Simulation summary

SnAuAgIn intermetallic in I$\bar{4}$m2 by r2SCAN → D(E) averaged from about 0.2 eV below to about 0.2 eV above E$_F$ 0.357 states/eV per atom
IrCuAl2 in Cmme by LDA → formation energy -0.7 eV/atom
Mo$_4$Pt$_3$Ag intermetallic in Cmm2 by vdW-DF-cx (remark: doubtful: it includes the strain energy of another functional's geometry) → formation energy -0.1 eV/atom
InGaAlBAs3N in P1 by r2SCAN → V/N 18 A^3/atom
SrAu5 in F-43m by r2SCAN → lowest optical-branch frequency at the BZ center (negative for an imaginary mode) 37.72 cm-1
Sc$_2$Au$_3$Zn intermetallic in P$\bar{3}$m1 by HSE06 → D(E) averaged from about 0.2 eV below to about 0.2 eV above E$_F$ 0.465 states/eV per atom
MgRhCuIn intermetallic in Pmmm by PBEsol → computed band gap 0.0 eV
NiFBr in P2$_1$/m by HSE06 → computed band gap 3.3 eV
cadmium germanide (Cd$_2$Ge) in Fm$\bar{3}$m by PET-MAD-S 1.6 (machine-learned potential) → G$_H$ 14.46 GPa, Young's modulus (Voigt–Reuss–Hill average) 39.75 GPa, elastic tensor component C$_{11}$ 69.30 GPa, elastic tensor component C$_{12}$ 44.87 GPa, elastic tensor component C$_{44}$ 16.18 GPa, Poisson's ratio (Hill) 0.375
Ga2Al3O8 in C2/m, +2% biaxial strain in the (010) plane, other dimensions held by SevenNet-0 (machine-learned potential) → lowest optical-branch frequency at the BZ center (negative for an imaginary mode) 139.5 cm-1
Ga6As5Sb in P-4m2, on the lattice of Al6As5Sb by r2SCAN → average nearest-neighbor distance 2.485 Å, ⟨d⟩ from the Ga site to its 4 NNs 2.495 Å
GeSi5 in I-4m2 by GFN1-xTB (tight binding) → V/N 22 A^3/atom